First-principles data

Mn2NiO3 [P-3m1] by PBE => atomic volume 10.3 A^3/atom
cubic Laves phase lanthanum dialuminide by rSCAN => atomic volume 22.4 A^3/atom